DFT results

We ran r²SCAN+rVV10 on Rh3Te4 in C2/m and found that its mean atomic volume is 22.5 Å³/atom.
We ran HSE06 hybrid DFT on GaCsS2-mC16 and found that its computed energy gap is 4.30 eV.
We ran r2SCAN meta-GGA on Ru2LuSi2 in I4/mmm and found that its theoretical density is 8.93 g cm⁻³, its energy above the convex hull of competing phases is -110 meV per atom, its atomization energy per atom is 6.18 eV per atom and its DOS at EF is 0.43 per eV per atom.
We ran r²SCAN, averaged at 300 K on Zn2CaP2 in P-3m1 and found that its mean hole effective mass mh* is 0.38 m_0.
When LuInS2 in R-3m is calculated with r2SCAN meta-GGA, the effective mass of electrons is 0.84 m_0.
When AuSiSb in R3m is calculated with HSE06 hybrid DFT, the computed direct band gap is 2.31 eV.
We ran r2SCAN meta-GGA on silver(II) oxide in P4_2/mmc (no spin) and found that its formation energy is -0.07 eV per atom. Measurements on Ag2O2 (P21/c) find a formation enthalpy of -5.8 kcal/mol, or -0.0629 eV/atom (298 K).
We ran HSE06 hybrid DFT on double perovskite YBa2SbO6 in Fm-3m and found that its formation energy is -2.76 eV per atom.
We ran r²SCAN+rVV10 on K2SnCl6 in P21/c and found that its net spin moment is 0.00 μ_B/atom.
We ran isotropic Eliashberg theory in PBEsol on L12 Ag3Mg in Pm-3m and found that its superconducting Tc within the isotropic approximation to Eliashberg theory is 0.0 K.
We ran HSE06 hybrid DFT on scandium oxybromide in Pmmn and found that its computed energy gap is 4.78 eV.
We ran r2SCAN meta-GGA on GeNF in P2_13 (remark: without LO-TO splitting) and found that its highest optical phonon frequency at Γ is 811 1/cm.
When Nb3Ba4NaO12 in R3m is calculated with r2SCAN meta-GGA, the maximum zone-center phonon frequency without the nonanalytic correction is 812 1/cm, the frequency of the most intense Raman mode in the 120–400 cm⁻¹ range is 259 1/cm, the Raman scattering efficiency of the strongest peak in the 120–400 cm⁻¹ range is 115.9 10⁻⁹ per cm and steradian, the combined scattering efficiency of all Raman peaks from 120 to 400 cm⁻¹ (longitudinal optical phonons omitted) is 680.5 10⁻⁹ per cm and steradian and the peak area of the strongest Raman mode in the 120–400 cm⁻¹ region normalized to the area of the entire spectrum is 9 %.
We ran r2SCAN meta-GGA on Li3Cu3Nb2S8 in I213 and found that its net spin moment is 0.00 μ_B/atom.
We ran r²SCAN+rVV10 on LiKSe in P4/nmm and found that its theoretical density is 2.89 g cm⁻³, its energy above the convex hull of competing phases is -59 meV per atom and its atomization energy per atom is 3.16 eV per atom.
When pentaniobium trisilicide in I4/mcm is calculated with r²SCAN, from the Fermi surface, the average plasma frequency ωp is 3.64 eV.
When Li12P4O14S2 in Cm is calculated with HSE06 hybrid DFT, the computed energy gap is 6.12 eV.
We ran HSE06 hybrid DFT on RbCl3 in Pnma and found that its net spin moment is 0.00 μ_B/atom.
We ran r²SCAN+rVV10 on In4Ge3Se5I2 in P3m1 and found that its computed direct band gap is 0.65 eV.
We ran DFT (PBEsol) on GaZn3 in Pm-3m and found that its mean atomic volume is 14.9 Å³/atom.
We ran HSE06 hybrid DFT on ZnAg4TeO6 in P3_112 and found that its computed direct band gap is 1.17 eV, its theoretical density is 6.98 g cm⁻³ and its energy above the convex hull of competing phases is 14 meV per atom.
When chalcopyrite ZnSiP2 in I-42d is calculated with HSE06+D3, the formation energy is -0.38 eV per atom. In experiments on it, the formation enthalpy is -123.9 kJ/mol.
When Ti2ScN3 in P-3m1 is calculated with r2SCAN meta-GGA, the formation energy is -2.02 eV per atom.
We ran r²SCAN+rVV10 on TlRbSe in Pnma and found that its net spin moment is 0.00 μ_B/atom.